r²SCAN predicts that MnB4 [No. 71] (+1.5% (001) biaxial strain, out-of-plane dimension fixed) has a net magnetic moment μ of 0.13 μB per atom.